Simulation summary

r2SCAN+rVV10 predicts that Ca-alloyed SrTiO3 perovskite with 4 Ca on the Sr sublattice per 8 formula units ((111)-oriented film epitaxially constrained to the SrRuO3 lattice, one special quasirandom structure, space group P1) (remark: not checked against measurements) has an effective number of nearest neighbors around Ca of 8.2, a greatest distance of any Ca atom from its ideal site of 0.51 Å, a ⟨Ti–X⟩ bond length of 1.943 Å, a shortest nearest-neighbour bond length at Ti sites of 1.814 Å, an effective number of nearest neighbors around Ti of 5.5 and a greatest distance of any Ti atom from its ideal site of 0.20 Å.

r2SCAN+rVV10 gives polar o-ZrO2 with 6.25% of the cations replaced by Ca and 3.12% of the O sites left vacant as compensation (film constrained in plane to the (111) net of the polar phase, biaxially strained by 0%, own lowest-energy orientation, alloy modeled by one Zr30Ca2O62 SQS) (remark: the best-oriented polar phase is strongly distorted) an effective coordination number around Ca of 6.9, a mean interatomic distance from Ca to its bonded neighbors of 2.376 Å, an effective coordination number around Zr of 6.6, a mean interatomic distance from Zr to its bonded neighbors of 2.145 Å, an effective coordination number around O of 3.4 and a mean interatomic distance from O to its bonded neighbors of 2.152 Å.